DFT results

zinc-blende Si₀.₅Ge₀.₅ (#216), Tc_Si defect, an ordered alloy, net spin 1 μB at charge 0 and 0 μB at charge -1; HISS (remark: such values missed their lab check); ΔE_rel at q = 0, initial geometry q = -1 0.06 eV; S (q = 0, from the q = -1 geometry) 2.2; effective phonon energy at charge 0, 0/-1 configuration coordinate 27 meV; ΔE_rel at q = -1, initial geometry q = 0 0.06 eV; S (q = -1, from the q = 0 geometry) 2.2; effective phonon energy at charge -1, 0/-1 configuration coordinate 28 meV
bare (100)-oriented silicon surface with asymmetric dimers in a primitive (2×2) pattern, Mo atom (in C5MoO5; bonded to 5 C, and to Si of the surface) of reacted Mo(CO)6 (split into C5MoO5 (on Si) and CO (on Si)), coverage 0.85 per nm²; r2SCAN ΔSCF on r2SCAN+rVV10 geometries (remark: not checked against measurements; other products may be lower; less sure for a transition metal in a compound); core-level Mo 3d5/2 binding-energy shift (relative to Mo bonded to 6 C in gaseous hexacarbonylmolybdenum) -1.48 eV; initial-state part of the Mo 3d5/2 shift (relative to Mo bonded to 6 C in gaseous hexacarbonylmolybdenum) 0.18 eV; final-state (screening) part of the Mo 3d5/2 shift (relative to Mo bonded to 6 C in gaseous hexacarbonylmolybdenum) -1.66 eV
monoclinic HfO₂ (#14), In_Hf defect, charge 0, spin 1/2, about C1 symmetry, nucleus: O with 3 Hf at 2.09 to 2.15 Å and 1 O at 2.33 Å, 2.33 Å from the atom with the most spin; HSE06 (remark: a lower, rearranged state exists); ¹⁷O A-tensor eigenvalue of smallest magnitude 2.10 MHz; principal component of A(¹⁷O) with the second-largest magnitude 2.98 MHz; ¹⁷O HFC principal value A_ii (greatest in magnitude) -143 MHz; core-polarisation term of the isotropic ¹⁷O HFCC 41.5 MHz
the reaction PO* → O* + P* on Ru(0001); rev-vdW-DF2; breaking O-P bond distance at the TS 2.00 Å; magnitude of the imaginary frequency at the transition state in the rigid-slab approximation 318 1/cm; Q_ads^TS (Bader, net) -0.65 e; zero-point vibrational energy correction to the forward reaction barrier -0.04 eV
single Co atom on freestanding monolayer h-BN with a tetravacancy (one N and its three nearest neighbours missing); rev-vdW-DF2 on r2SCAN+rVV10 geometries (remark: the same calculation in r2SCAN+rVV10 missed its lab check); depth of the deepest binding site below the free-atom energy (positive if bound) 6.50 eV; most favorable site energy, adatom on the perfect sheet as reference -5.94 eV
gaseous (tert-butylimido)tris(ethylmethylamido)tantalum (Ta(NtBu)(NEtMe)3), C atom (bonded to 2 H, N and C; one of 3 alike), isolated molecule; r2SCAN on r2SCAN+rVV10 geometries; C Bader charge (ground state) 0.40 e; Bader charge of C with the core hole (hole charge included) -0.73 e; range (max − min) of C 1s shifts over like atoms in the initial-state approximation 0.11 eV
multilayer WSe₂ with 8 layers in the AbA-BcB-CaC-AbA-BcB-CaC-AbA-BcB configuration, sites lettered from the bottom, anions in capitals; r2SCAN+rVV10 (remark: not checked against measurements); share of the CBM partial charge density in layer 3 from the bottom 26 %; share of the CBM partial charge density in layer 4 from the bottom 10 %; share of the CBM partial charge density in layer 5 from the bottom 3 %; share of the CBM partial charge density in layer 6 from the bottom 1 %; share of the CBM partial charge density in layer 7 from the bottom 0.00 %; share of the CBM partial charge density in layer 8 from the bottom 0.00 %
gas-phase dissociative ionization e⁻ + GeCl(NMe2)2 → GeCl(NMe2)⁺ + NMe2 + 2 e⁻; ωB97M-V//ωB97X-D3(BJ) (remark: not checked against measurements); E_th (thermochemical, 0 K) 9.19 eV
beta-Si₃N₄ (#176), Ge_Si–C_N, charge +1, on the N site with 3 Si at 1.73 Å; r2SCAN; q_Bader(N) for one atom 2.9 Å from the defect center -2.33 e; q_Bader(N) for one atom 3.1 Å from the defect center -2.33 e; q_Bader(N) for one atom 3.2 Å from the defect center -2.33 e; Si Bader charge averaged over 2 atoms located 3.4 Å from the center of the defect 3.09 e; q_Bader(Si) for one atom 3.5 Å from the defect center 3.08 e; q_Bader(N) for one atom 3.5 Å from the defect center -2.33 e
N-for-O substitution in amorphous In-Ga oxide with 1 In to every 2 Ga, at an O site originally bonded to Ga at 1.94 Å, Ga at 1.97 Å, In at 2.19 Å; HSE06 (remark: a learned potential made the glass; not checked against measurements, and a related check on crystals missed; one site in one model); ε(1-/1+) − E_v 1.98 eV
free-standing ZrO₂ slab (parent phase: tetragonal P42/nmc, orientation: (110), cation layers: 8), indexed on a 3.6 × 3.6 × 5.2 Å cell, in-plane lattice relaxed, with areas as cut, bare; r2SCAN+rVV10 (remark: this method missed its lab check); (d_1,2 − d_bulk)/d_bulk for cation planes numbered from the surface (mean over both sides of the slab) 3.7 %; (d_2,3 − d_bulk)/d_bulk for cation planes numbered from the surface (mean over both sides of the slab) 1.9 %; (d_3,4 − d_bulk)/d_bulk for cation planes numbered from the surface (mean over both sides of the slab) 1.1 %; (d_4,5 − d_bulk)/d_bulk for cation planes numbered from the surface (mean over both sides of the slab) 0.9 %
the reaction Zn(Me-amd)(C2H5)* → Zn(C2H5)* + Me-amd* on Ir(111), Me-amd: N,N'-dimethylacetamidinate; optB88-vdW//rev-vdW-DF2 (remark: this method puts whole depositions too far uphill); ΔE_rxn (species adsorbed separately) -0.59 eV
amorphous In-Ga-Zn-O (In:Ga:Zn = 2:1:3), H atom (neighbours Zn at 1.75 Å (which has 3 O), In at 2.11 Å (5 O), Zn at 2.20 Å (4 O); nearest O at 2.74 and 2.93 Å) at an O vacancy holding one H (charge 0; as H on metal; the missing O was bonded to 1 In and 3 Zn; nearest metals Zn at 1.9 Å, Zn at 2.2 Å, In at 2.2 Å, Zn at 2.4 Å and Zn at 3.2 Å); r2SCAN (remark: not checked against measurements; a learned potential made the glass; it may ionize in a larger cell; this form is never the stable one in HSE06); ¹H isotropic hyperfine coupling constant 15.7 MHz; ¹H hyperfine coupling tensor principal component (smallest in magnitude) 14.5 MHz; principal ¹H hyperfine coupling constant of intermediate magnitude 14.7 MHz; ¹H A-tensor principal value (largest by absolute value) 17.9 MHz
Ca3Tl5 (Cmcm), r2SCAN structure, axes b < a < c; r2SCAN with spin–orbit coupling; G/A (ballistic) across (001) 0.186 ×10¹⁵ S/m²; G/A (ballistic) across (100) 0.216 ×10¹⁵ S/m²; G/A (ballistic) across (010) 0.238 ×10¹⁵ S/m²; G/A (ballistic) across (110) 0.239 ×10¹⁵ S/m²; G/A (ballistic) across (101) 0.202 ×10¹⁵ S/m²; G/A (ballistic) across (011) 0.228 ×10¹⁵ S/m²
binding of the HO₂⁻ anion to [Ba(H₂O)₉]²⁺ yielding [Ba(HO₂)(H₂O)₈]⁺ + H₂O in water, ligand, in any protonation state: peroxide; r2SCAN-D4/SMD//B3LYP-D4 with no outer waters (remark: the same calculation in ωB97M-V/SMD missed its lab check; the method's mean absolute error on like measurements is 8.8 log units); log K for binding at 25 °C 4.8
a free-standing (100) film of 6 cation layers cut from rutile (P42/mnm) TiO2, 2×2 cell, with 8 H2O taken up on each face per 54 Å² cell; PBEsol on r2SCAN+rVV10 geometries (remark: not checked against measurements; some molecules are loosely bound and turn easily; sensitive to the arrangement of H); abs. face-to-face vacuum-level offset 0.02 eV
first saddle point on the reaction path for Si–O bond rupture by HF in water-solvated SiF₃-OSi(OH)₃ (cluster model for SiO₂), 3 further explicit waters, etchant at 1 mol/L, associative path; at this point: Si-F forms and H transfer; B3LYP-D4/C-PCM; Si–O distance to the leaving group 1.591 Å; magnitude of the imaginary wavenumber 213 1/cm; Si···F distance for the bond being formed 2.305 Å; forming bond–leaving group bond angle 82 deg
ZrCuSn (#62), r2SCAN structure, axes b < a < c; LAK; G/A (ballistic) across (001) 0.268 ×10¹⁵ S/m²; G/A (ballistic) across (100) 0.424 ×10¹⁵ S/m²; G/A (ballistic) across (010) 0.296 ×10¹⁵ S/m²; G/A (ballistic) across (110) 0.347 ×10¹⁵ S/m²; G/A (ballistic) across (101) 0.396 ×10¹⁵ S/m²; G/A (ballistic) across (011) 0.293 ×10¹⁵ S/m²
isolated P⁰–Tl⁰ atom pair, lowest electronic state found, head-on collision, by centre-of-mass energy; scalar-relativistic LDA (remark: not checked against measurements; lacks spin-orbit coupling, which matters here); classical turning point at 1 eV 1.830 Å; classical turning point at 3 eV 1.732 Å; classical turning point at 10 eV 1.557 Å; classical turning point at 30 eV 1.337 Å; classical turning point at 100 eV 1.068 Å
amorphous In-Ga-Zn-O (In:Ga:Zn = 1:1:2), O atom (bonded to 1 In and 2 Ga; 2.79 Å from the defect) at an O vacancy (charge 0; the missing O was bonded to 2 Ga and 1 Zn; nearest metals Ga at 1.5 Å, Ga at 1.8 Å, Ga at 3.2 Å, Zn at 3.3 Å and Zn at 3.4 Å); LAK on r2SCAN geometries (remark: such values missed their lab check; a learned potential made the glass; includes a lasting rearrangement of the glass); nuclear quadrupole coupling constant C_Q of ¹⁷O 5.69 MHz
SiBrI₃ adsorbed on Si-terminated TiSi₂(111) (Strukturbericht C54); rev-vdW-DF2; ΔE_ZPE,ads 0.01 eV; Bader charge on the adsorbate (net) -0.10 e; work function change upon adsorption at one adsorbate per 1.36 nm² -0.15 eV; highest unscaled harmonic adsorbate frequency ω_max 429 1/cm
non-crystalline InGaZnO₄, O atom (bonded to 2 Ga and 1 Zn; 3.40 Å from the defect) at an O vacancy holding one H (charge -1; as H on metal; the missing O was bonded to 2 In, 1 Ga and 1 Zn; nearest metals Zn at 1.6 Å, Ga at 2.2 Å, In at 2.4 Å, Ga at 3.1 Å and In at 3.3 Å); HSE06 on r2SCAN geometries (remark: such values missed their lab check; a learned potential made the glass; metals trap two of the electrons, and in HSE06 such forms are almost never as stable as charge +1); nuclear quadrupole coupling constant C_Q of ¹⁷O 4.10 MHz
amorphous In-Ga-Zn-O (In:Ga:Zn = 2:3:1), Zn atom (bonded to 4 O; 3.48 Å from the defect) at an O vacancy holding one H (charge +1; as H on metal; the missing O was bonded to 1 In and 2 Ga; nearest metals Ga at 2.0 Å, In at 2.0 Å, Ga at 2.4 Å, Ga at 3.5 Å and Zn at 3.5 Å); LAK on r2SCAN geometries (remark: such values missed their lab check; a learned potential made the glass); electric quadrupole interaction constant C_Q(⁶⁷Zn) 27.8 MHz
hydrogen interstitial (H_i) in a-In-Ga-Zn-O with In:Ga:Zn = 5:1:6, mean over samples; DD-PBE0 + transition-state theory with r2SCAN prefactors (remark: a learned potential made the glass; the activation energy is too high, to judge by measurements); activation energy of the defect diffusion coefficient, charge +1, 100–400 °C 1.07 eV